First-principles data

Mg2CdWO6 in R3; HSE06; computed direct band gap: 4.47 eV; mass per unit volume: 6.44 g/cm3; decomposition energy (negative if stable): 24 meV atom⁻¹
Y2Ir3Al5 in Ibam; r2SCAN; modulus of rigidity (G): 60 GPa; tensile modulus: 158 GPa
AuP2 in P2_1/c; r2SCAN; mass per unit volume: 7.48 g/cm3; decomposition energy (negative if stable): 81 meV atom⁻¹; cohesive energy (E_coh): 3.45 eV atom⁻¹
Cu5Si in P-62m, (21-30) surface plane; r2SCAN; surface energy per unit area: 1.5 J m⁻²
Nb3W5 in Im-3m, (110) surface; r2SCAN (remark: on the NbW3 side of (110), next to W); r²SCAN barrier height ΔE‡ for dissociating adsorbed H2: 0.03 eV; r2SCAN transition-state energy for H2 dissociation: -0.32 eV
Ti3Re2Pt in P4/mmm, (001) surface plane; r2SCAN; E_ad of H using r²SCAN: -0.728 eV
Sc3BeSi3 in Imm2; r2SCAN; formation energy: -0.7 eV atom⁻¹
CuTaO3 in R-3c; r2SCAN; mass per unit volume: 8.83 g/cm3; cohesive energy (E_coh): 6.28 eV atom⁻¹